DFT results

r²SCAN run on TiSi (Pnma), vacancy-mediated migration of Ag, replacing silicon, paired with a silicon vacancy, axes b < c < a, rich limits from the pure elements or spontaneous vacancy formation, competing compounds not considered (remark: this method missed its lab check; an upper bound; diffusion in real samples may be far faster) finished: activation energy of diffusion with equilibrium vacancies, Ti-rich = 4.22 eV, activation energy of diffusion with equilibrium vacancies, Si-rich = 5.83 eV
PBE0-D3(BJ)//ωB97X-D3(BJ) run on the product complex of the gas-phase abstraction SiH3N(CH3)2 + F → SiH2N(CH3)2 + HF, doublet (remark: not checked against measurements) finished: ΔH_298 with respect to the isolated reactants = -229.8 kJ/mol
GGA-PBEsol run on Ruddlesden-Popper Sr5Ti4O13 with 4 Pb for Sr in 2 formula units, lowest arrangement found, stress-free, space group P-1, the ideal Ruddlesden-Popper cell's axes a ≤ b, single domain at 0 K and fixed strain (remark: the same calculation in r2SCAN+rVV10 missed its lab check) finished: smallest eigenvalue of the static dielectric tensor = 53.3, intermediate principal static relative permittivity = 207, largest principal zero-frequency dielectric constant = 298
HISS run on O vacancy with one H inside, in amorphous InYO (cation ratio In:Y = 5:1) (remark: a learned potential made the glass; not checked against measurements; some of its traps are shallow in r2SCAN, and may ionise in a larger cell) finished: standard deviation over sites of the Fermi level at which charge states +1 and -1 have equal formation energy = 0.27 eV, spread (1σ) of the +1/-1 defect transition level over sites, once any downhill hop has occurred in each charge state = 0.24 eV
PBEsol ΔSCF on r2SCAN+rVV10 geometries run on clean AlN(10-10) surface, Al atom (bonded to 2 C, and to N of the surface) of intact adsorbed AlEt3, adsorbed at a surface density of 1.08 × 10¹⁴ per cm² (remark: not checked against measurements; partly dissociated, with a bond stretched by over 18%; at best metastable, as a reacted form is lower) finished: Al 2p3/2 core-level shift (CLS) referenced to Al with 3 bonded C neighbors in the isolated AlEt3 molecule = -0.80 eV
rev-vdW-DF2 run on elementary step SiI2OC(CH3)(CHC(CH3)(O))(ads) → SiIOC(CH3)(CHC(CH3)(O))(ads) + I(ads) on ScSi(010) with Sc/Si termination, indexed with axes c < a < b (remark: not checked against measurements) finished: reaction energy with each species adsorbed separately = -1.17 eV
B3LYP-D4/C-PCM run on the first intermediate in the aqueous cleavage of the W-O bond of WO2(OH)-OWO2OH (a cluster model of WO3) by HF, 6 further explicit waters, etchant at 1 mol/L, a path on which the metal first binds the new group; at this point: with the bond whole and a new group other than water on the metal finished: W–O_LG distance (LG: leaving group) = 1.885 Å, interatomic distance between W and F in the new bond = 1.942 Å, angle between the newly formed bond and the leaving-group bond = 153 degrees
r²SCAN run on polar orthorhombic (Pca21) Hf0.5Zr0.5O2 with Sr on 3.12% of the cation sites and compensating vacancies on 1.56% of the O sites, (001) film at +2% biaxial strain, one quasi-random Zr16Hf15SrO63 cell, lowest unconstrained path found for polarization reversal in 32 formula units (remark: not checked against measurements; the path passes a structure below both polar states; its saddle is one of uniform reversal) finished: ferroelectric switching energy barrier = 12.1 meV per formula unit
ωB97X-D3(BJ) run on the gas-phase oxidative addition IrH(PF3)3 + CH3OH → IrH2(CH3O)(PF3)3 (remark: a species has a lower, rearranged form; a species is a high-lying triplet, not what would really form) finished: O–H distance in the product (broken bond) = 2.77 Å, residual O···H Mayer bond order in the product after cleavage of that bond = 0.03, r(Ir–O) for the bond formed in the product = 2.06 Å, Ir-O Mayer BO (bond formed, product) = 0.63, r(Ir–H) for the bond formed in the product = 1.63 Å, Ir-H Mayer BO (bond formed, product) = 0.77
rev-vdW-DF2 run on the reaction CH2CH* → C2H2* + H* on Al-terminated NiAl(100) finished: d(C–H) at the transition state for the bond being cleaved = 1.82 Å, ν‡ (magnitude of the imaginary frequency, fixed slab) = 610 cm^-1, transition-state net Bader charge of the adsorbate = -2.30 e, ΔZPE‡ (forward) = -0.10 eV
r2SCAN-D4//ωB97X-D3(BJ) run on gas-phase dissociation RuH(iPr-amd)(CO)2 → RuH(iPr-amd)(CO) + CO, iPr-amd: N,N'-diisopropylacetamidinato (remark: not checked against measurements) finished: BDE at 0 K = 2.56 eV
r²SCAN run on ZnSe (F-43m) with In on 1.56% of the Zn sites (3.4×10²⁰ cm⁻³), periodic array of neutral dopants, at the undoped r2SCAN lattice, no spin-orbit coupling (remark: the same calculation in HSE06 missed its lab check) finished: theoretical doped-minus-undoped band gap difference using the host-like band edges = -0.067 eV
PBE0-D3(BJ)//ωB97X-D3(BJ) run on the gas-phase dissociative electron attachment e⁻ + CoH(cod) → Co(cod) + H⁻, cod: 1,5-cyclooctadiene (remark: not checked against measurements; a ground state's spin is unsure) finished: thermochemical onset at 0 K = 2.02 eV
PBEsol on r2SCAN geometries run on MoN (Pnma), Fe solute, chemical potentials bounded by the elemental phases or spontaneous vacancy formation, competing compounds not considered (remark: not checked against measurements; the perfect host can distort, which makes this less sure; this route is in doubt) finished: Mo-rich equilibrium activation enthalpy of interstitial diffusion, with its most stable site as the zero of energy = 6.05 eV, N-rich equilibrium activation enthalpy of interstitial diffusion, with its most stable site as the zero of energy = 7.12 eV
DD-PBE0 on HSE06 geometries run on BN (F-43m), Ni at the B position, charge -1, spin 1, about Cs symmetry, nucleus: Ni with 4 N at 1.81 to 1.82 Å, part of the defect and with the most spin (remark: transition-metal guests' couplings missed their lab check; the orbital term is left out, and may be large) finished: dipolar hyperfine parameter T for ⁶¹Ni (A∥ = A_iso + 2T) = 20.6 MHz
r2SCAN+rVV10 run on monoclinic (P21/c) Hf0.25Zr0.75O2 with La on 12.5% of the cation sites and compensating vacancies on 3.12% of the O sites, stress-free, one quasi-random Zr21Hf7La4O62 cell (remark: not checked against measurements) finished: minimum pseudocubic lattice parameter = 5.203 Å, intermediate-length cell edge in the pseudocubic setting = 5.262 Å, maximum pseudocubic lattice parameter = 5.344 Å
BEEF-vdW on rescaled rev-vdW-DF2 geometries run on atomic P on the Si-terminated IrSi(011) surface, axes b < a < c, 1.3 P atoms/nm², most stable site (remark: the same calculation in rev-vdW-DF2 missed its lab check on pure metals) finished: adsorption energy for PH3(g) + * → P* + 3/2 H2(g) (negative if exothermic) = -0.70 eV
HSE run on m-ZrO2, Bi at the Zr position, charge 0, spin 1/2, about C1 symmetry, nucleus: O with 2 Zr at 2.03 to 2.14 Å and 1 Bi at 2.13 Å, 2.13 Å from the atom with the most spin (remark: this charge is never the stable one) finished: p contribution to the site's PAW-sphere spin magnetisation = 0.100 electrons
HSE run on bixbyite In2O3 (Ia-3), Re on In's site, on the In site with 6 O neighbours at a mean 2.19 Å, net spin 0 μB at charge +4 and 1 μB at charge +3 finished: (+4/+3) CTL above the VBM = 0.69 eV, (+4/+3) CTL below the CBM = 1.92 eV
r2SCAN+rVV10 run on short-circuited TiN(111)/Hf0.5Zr0.5O2(001)/TiN(111) capacitor with a polar Pca2_1 film and Ti-terminated electrodes, 8 cation planes thick, ordered alloy, at +1% biaxial strain, rock-salt TiN strained to fit the film, abrupt single-domain model, polarization counted from cubic fluorite (remark: this method missed its lab check; includes any change in the interface's bonding) finished: ferroelectric modulation of the electron barrier height (polarisation away from minus towards the electrode) = 0.11 eV, effective charge-screening length l_eff = 0.010 Å
ωB97M-V/SMD//B3LYP-D4 run on H2O + Ga(OH)2(NHGaF(OH)(H2O))(H2O) → Ga(OH)2(NH2)(H2O) + GaF(OH)2(H2O) in aqueous solution, 1 M undissociated species in pure water, implicit solvent only (remark: checked against only a few measurements) finished: ΔrG(25 °C) = -4.9 kJ/mol, electronic reaction energy = 19.8 kJ/mol
RPBE//rev-vdW-DF2 run on the reaction SiH3N(CH3)2* → N(CH3)2* + SiH3* on Si-terminated Mo3Si(110) precovered with 8.9 Cl per nm², 1.35 nm² cell (remark: the surface itself rearranges; the layer rearranges into a higher form than its reference, and a lower one may exist; it binds differently on the clean surface) finished: coverage-induced shift of the transition-state energy from its clean-surface value, both relative to the gas phase = 4.04 eV
PBEsol ΔSCF on HSE06 geometries run on HfO2/SiO2 on Si(001), Si atom (bonded to 1 O at 1.68 Å and 3 Si at 2.39 to 2.49 Å; 1.3 Å from the defect's centre; 0.3 Å into the Si from the Si/SiO2 interface at the channel's upper face) at an O vacancy (charge 0; 0.1 Å into the amorphous SiO2 from the Si/SiO2 interface at the channel's upper face) in a stack (remark: atoms' shifts narrowly missed their lab check; one small model of the interface; the frozen core made Si's shifts 12% too large in test molecules) finished: BE(Si 2p) − mean BE(Si 2p inside defect-free Si) = 1.22 eV, Si 2p binding energy shift due to initial-state effects, relative to the line averaged over the silicon interior before the defect is introduced = 1.00 eV, screening contribution to the Si 2p binding-energy shift with respect to the average inside the silicon without the defect = 0.22 eV
DD-r2SCAN run on monoclinic HfO2 (P21/c), Ba on Hf's site next to a vacancy of O, in its lowest form at each charge (remark: not checked against measurements) finished: relaxation volume at charge -1, Fermi level at the top of the valence band = 10.8 Å3, relaxation volume for q = -1, EF at the CBM = 9.5 Å3